- Ni2IrPt2 (space group I4mm): r²SCAN theoretical energy gap 0.0 eV
- KScO2 (space group R-3m): PBEsol bulk modulus B_0 107 GPa